Calculated properties

[r2SCAN] Pt6Si5 (P2_1/m, monoclinic): minimum Grüneisen parameter of zone-center modes above 50 cm⁻¹ = 1.32, −∂ln ω/∂ln V of the highest-frequency phonon at Γ = 1.50, pressure coefficient of the highest zone-center phonon frequency = 3.65 cm⁻¹ per GPa, highest Γ-point phonon frequency without LO–TO splitting = 475 cm-1, dω/dP of the highest Raman-active mode = 3.65 cm⁻¹ per GPa, hydrostatic bulk modulus = 196 GPa
[r2SCAN] BeBaSi (P6_3/mmc, hexagonal): minimum Grüneisen parameter of zone-center modes above 50 cm⁻¹ = 0.41, −∂ln ω/∂ln V of the highest-frequency phonon at Γ = 0.41, pressure coefficient of the highest zone-center phonon frequency = 3.04 cm⁻¹ per GPa, highest Γ-point phonon frequency without LO–TO splitting = 366 cm-1, dω/dP of the highest Raman-active mode = 15.24 cm⁻¹ per GPa, hydrostatic bulk modulus = 50 GPa